[PET-OMat-S+D3(BJ) (machine-learned potential)] Ti2Sn3S5Se5 (space group Cm), +1.5% biaxial strain in the (001) plane: mean atomic volume = 22.7 Å3/atom
[rSCAN] MgLa3O (space group Pm-3m) (remark: doubtful: it includes the strain energy of another functional's geometry): E_form = -1.34 eV atom⁻¹
[PBE0] BeSe2 (space group Pnnm), external pressure of 4 GPa: computed direct band gap = 1.976 eV
[LDA+U+SOC] NdRu2AsP (space group I4mm), on the lattice of LaRu2AsP: magnetic moment = 0.60 μ_B/atom